ordered Sc$_{0.5}$Al$_{0.5}$N in R3m, no. 160
functional: PBEsol0
computed direct gap E$_g$,dir: 4.594 eV

SiN$_2$ in Pa$\bar{3}$, no. 205, under biaxial strain of -1.2% in the (001) plane
functional: GFN1-xTB (tight binding)
computed direct gap E$_g$,dir: 7.034 eV

β-NaS in P63/mmc, +2% biaxial strain in the (0001) plane
functional: GW (G0W0 from PBE)
computed direct gap E$_g$,dir: 3.049 eV

CsMg$_3$ZnPAs$_2$ in Pmm2, no. 25
functional: DFT-LDA
computed direct gap E$_g$,dir: 0.926 eV